Calculated properties

Compound & Symmetry & Functional & Result \\
\hline
Ag3ZnF8 & Cm & DFT-r2SCAN & maximum sphere-projected spin moment 0.43 Bohr magnetons \\
Rb6PuI8 & R-3, rhombohedral & r2SCAN+U & absolute local spin moment on Pu including SOC 5.55 Bohr magnetons; net spin magnetisation including spin-orbit coupling 5.87 μB per formula unit \\
Ti5Re4Ga & P4/mmm & DFT-r2SCAN & D(E_F) with spin-orbit interaction 0.58 per eV per atom \\
La2MgCoAl & P4/mmm & DFT-r2SCAN & G-modulus 22.9 GPa; elastic modulus (E) 59.7 GPa; Poisson coefficient 0.30; volumetric mass density 4.85 g/cm3; B 50.1 GPa; universal elastic anisotropy index 0.91 \\
AgCuHgF6 & P42nm, tetragonal & DFT-r2SCAN & effective hole mass parallel to the ab plane 8.4 m_e; hole effective mass along c 12 m_e \\
ZnAl2I8 & C2/m, monoclinic & r2SCAN+rVV10 & 3d orbital population per Zn atom (occupied states) 10; normalized first moment of the occupied Zn 3d projected density of states about the VBM -6.43 eV; 3p orbital population per Al atom (occupied states) 1.8; 5p orbital population per I atom (occupied states) 5.3; normalized first moment of the occupied I 5p projected density of states about the VBM -1.55 eV \\
Tl2PdF4 & C2/m, monoclinic & DFT-r2SCAN & 2p orbital population per F atom (occupied states) 5.6; normalized first moment of the occupied F 2p projected density of states about the VBM -4.04 eV \\
La4Co3Ga16 & P4/mmm, tetragonal & DFT-r2SCAN & volume per atom 18.8 Å³/atom \\